First-principles data

- gas-phase reaction Ni(tmeda)Cl₂ + SiH₂Cl₂ → NiH(tmeda)Cl + SiHCl₃, tmeda: tetramethylethylenediamine: ωB97X-D3(BJ) length of the first reactant's nickel–chlorine bond undergoing reaction 2.21 Å, Ni–Cl Mayer bond order in the first reactant (reacting bond) 0.83, Hirshfeld charge of Ni in the first reactant 0.28 e, separation between the Si and H atoms of the second reactant's reacting bond 1.47 Å, BO_Mayer(Si–H) of the reacting bond in reactant 2 0.94, Si Hirshfeld charge (reactant 2) 0.35 e
- abstraction transition state of NiCl₂(g) + H(g) → NiCl(g) + HCl(g), reaction path with 2S+1 = 2: ωB97X-D3(BJ) breaking Ni–Cl bond length 2.07 Å, MBO of the breaking Ni–Cl bond 0.95, bond-forming H···Cl distance 1.94 Å, Mayer bond order (MBO) of the H–Cl bond being formed 0.22
- gaseous NiCl2(C2H4): PBE0-D3(BJ) d(Ni-Cl), centre to ligand 2.113 Å, d(Ni-C), centre to ligand 2.302 Å, q(Ni) of the central atom, IAO 1.16 e, central-atom Ni charge from Bader charge analysis 1.05 e
- entrance-channel complex of the gas-phase NiCl₂ + CH₃ → NiCl + CH₃Cl abstraction, S = 1/2: ωB97X-D3(BJ) (remark: spin-contaminated) nickel–chlorine distance for the bond that the reaction cleaves 2.08 Å, MBO(Ni–Cl) for the bond broken during the reaction 1.01, r(C–Cl) for the bond made in the reaction 2.98 Å, Mayer bond order (MBO) of the C–Cl bond created during the reaction 0.06
- gaseous NiCl2: PBE0-D3(BJ) d(Ni-Cl), centre to ligand 2.054 Å, q(Ni) of the central atom, IAO 1.11 e, central-atom Ni charge from Bader charge analysis 1.05 e
- the reactant complex of the gas-phase abstraction Ni(acac)2 + Cl → Ni(CH3C(O)CHC(CH2)O)(acac) + HCl, quartet; acac: acetylacetonate: ωB97X-V r_Ni–Cl (extra reactant–reactant bond) 2.36 Å, Mayer bond index of the additional Ni–Cl bond joining the two reactants 0.51, r_C–Cl (extra reactant–reactant bond) 2.56 Å, Mayer bond index of the additional C–Cl bond joining the two reactants 0.36, q_Hirshfeld (first reactant fragment) 0.25 e, spin density summed over the first reactant's atoms 2.63
- reactant complex of the gas-phase protolysis Ni(tmeda)Cl2 + HCOOH → Ni(tmeda)(HCOO)Cl + HCl, triplet; tmeda: tetramethylethylenediamine: ωB97X-D3(BJ) nickel–chlorine distance for the bond that the reaction cleaves 2.30 Å, MBO(Ni–Cl) for the bond broken during the reaction 0.64, hydrogen–oxygen distance for the bond that the reaction cleaves 1.00 Å, MBO(H–O) for the bond broken during the reaction 0.85, r(Ni–O) for the bond made in the reaction 2.26 Å, Mayer bond order (MBO) of the Ni–O bond created during the reaction 0.21
- the gas-phase insertion Ni(tmeda)Cl2 + SiH2 → Ni(SiH2Cl)(tmeda)Cl, tmeda: tetramethylethylenediamine: ωB97X-D3(BJ) d(Ni–Cl) of the broken bond in the product 3.73 Å, MBO of the broken Ni–Cl bond in the product 0.03, d(Ni–Si) of the new bond in the product 2.22 Å, Ni–Si Mayer bond order in the product (new bond) 0.96, d(Si–Cl) of the new bond in the product 2.15 Å, Si–Cl Mayer bond order in the product (new bond) 0.88
- product complex of the gas-phase abstraction Ni(tmeda)Cl2 + H → Ni(tmeda)Cl + HCl, doublet; tmeda: tetramethylethylenediamine: ωB97X-D3(BJ) nickel–chlorine distance for the bond that the reaction cleaves 3.43 Å, MBO(Ni–Cl) for the bond broken during the reaction 0.03, r(H–Cl) for the bond made in the reaction 1.32 Å, Mayer bond order (MBO) of the H–Cl bond created during the reaction 0.86
- gaseous NiCl2(NMe3): PBE0-D3(BJ) d(Ni-Cl), centre to ligand 2.132 Å, d(Ni-N), centre to ligand 2.042 Å, q(Ni) of the central atom, IAO 1.14 e, central-atom Ni charge from Bader charge analysis 1.08 e
- gas-phase reaction Ni(tmeda)Cl₂ + Si₂H₆ → NiH(tmeda)Cl + SiH₃SiH₂Cl, tmeda: tetramethylethylenediamine: ωB97X-D3(BJ) length of the first reactant's nickel–chlorine bond undergoing reaction 2.21 Å, Ni–Cl Mayer bond order in the first reactant (reacting bond) 0.83, Hirshfeld charge of Ni in the first reactant 0.28 e, separation between the Si and H atoms of the second reactant's reacting bond 1.49 Å, BO_Mayer(Si–H) of the reacting bond in reactant 2 0.95, Hirshfeld charge of the reacting Si atom in the second reactant 0.2 e
- transition structure for forming NiCl and CH₃Cl from NiCl₂ and CH₃ by gas-phase abstraction, doublet path, step 1 of 2: ωB97X-D3(BJ) nickel–chlorine distance for the bond that the reaction cleaves 2.11 Å, MBO(Ni–Cl) for the bond broken during the reaction 0.74, r(C–Cl) for the bond made in the reaction 2.13 Å, Mayer bond order (MBO) of the C–Cl bond created during the reaction 0.54
- protonolysis reaction NiCl₂(g) + HCOOH(g) → Ni(HCOO)Cl(g) + HCl(g): ωB97X-D3(BJ) length of the first reactant's nickel–chlorine bond undergoing reaction 2.07 Å, Ni–Cl Mayer bond order in the first reactant (reacting bond) 1.15, Hirshfeld charge of Ni in the first reactant 0.41 e, separation between the H and O atoms of the second reactant's reacting bond 0.97 Å, BO_Mayer(H–O) of the reacting bond in reactant 2 0.95
- gaseous NiCl2(NH3)⁺, doublet, cation of: amminedichloronickel: ωB97X-D3(BJ) (remark: a ground state's spin is unsure) distance between the central Ni atom and a coordinating Cl atom 2.156 Å, distance between Ni and N 1.985 Å, Cl–Ni–Cl valence angle 75 degrees, Cl–Ni–N valence angle 121 degrees
- reactant complex of the gas-phase insertion Ni(tmeda)Cl2 + SiH2 → Ni(SiH2Cl)(tmeda)Cl, triplet; tmeda: tetramethylethylenediamine: ωB97X-D3(BJ) nickel–chlorine distance for the bond that the reaction cleaves 2.37 Å, MBO(Ni–Cl) for the bond broken during the reaction 0.48, r(Ni–Si) for the bond made in the reaction 2.84 Å, Mayer bond order (MBO) of the Ni–Si bond created during the reaction 0.26, r(Si–Cl) for the bond made in the reaction 2.30 Å, Mayer bond order (MBO) of the Si–Cl bond created during the reaction 0.65